First-principles data

* single B atom adsorbed on Ru(0001): r2SCAN+rVV10 shortest distance to an Ru atom at the most stable adsorption site 2.00 Å, adatom height at the lowest-energy site, relative to the outermost atom of the clean surface 1.18 Å, Bader charge at the preferred adsorption site 0.04 e, magnitude of the adatom's Hirshfeld magnetic moment (spin only) at the lowest-energy site 0.00 μ_B